First-principles data

an O vacancy with added N near the interface of amorphous HfO2 on amorphous SiO2 (model 2), 0.3 Å into the amorphous HfO2 from interface 1 by hybrid DFT (HSE06) (remark: one site in one model; a metastable level; the passivant doesn't stay bonded at the defect; a nearby site is lower; a lower state of another sort isn't counted; includes a wider rearrangement of the stack; its depth differs with its charge; this method missed its lab check) => (+4/+3) charge transition level above the VBM of amorphous HfO2 1.55 eV
a-HfO2/a-Al2O3 interface with a nearby oxygen vacancy, in the amorphous HfO2, 5.5 Å away from interface 1 by DFT (r2SCAN) (remark: one site in one model; a metastable level in HSE06; the same calculation in HSE06 missed its lab check) => (+1/0) charge transition level above the VBM of amorphous HfO2 3.35 eV